Simulation summary

compound & symmetry & theory & formation energy [eV per atom] & measured \\
\hline
ZnMnO$_2$(OH)$_2$ & Pm & r²SCAN+rVV10 & -1.56 & - \\
U5CS3 & P63/mcm & r2SCAN & -0.99 & - \\
BaEu2(BO3)2 & C2 & r2SCAN & -2.93 & - \\
Mg2IrH7 & Fm-3m & PBE & -0.17 & - \\
ThNiP2 & P21/m & r2SCAN & -1.10 & - \\
La2CCl2 & R-3m & r²SCAN+D4 & -1.68 & - \\
ScZr & P-6m2 & PBE & 0.00 & - \\
NaAlSi$_3$O$_8$ & P2 & r2SCAN & -2.96 & NaAlSi3O8 (albite, P-1): formation enthalpy = -3931.6 kJ/mol (298.15 K) \\
W3Se2S4 & Cmcm & r²SCAN+rVV10 & -0.82 & - \\
Ca$_2$Fe$_3$O$_8$ & P1 & r²SCAN+U & -1.98 & - \\
CeIrB & P2$_1$2$_1$2$_1$ & r2SCAN & -0.72 & - \\
Y$_3$Al$_3$Cr$_2$O$_{12}$ & Ia$\bar{3}$d & r²SCAN+U & -3.41 & - \\
Zn$_3$MnO$_4$ & P3m1 & HSE06+D3 & -1.65 & - \\
KSr$_3$NbO$_6$ & R$\bar{3}$c & r2SCAN & -2.90 & - \\
FeCo$_3$AlSi & P3m1 & r2SCAN & -0.45 & - \\
Ti2GaAl & P4/mmm & r2SCAN & -0.49 & - \\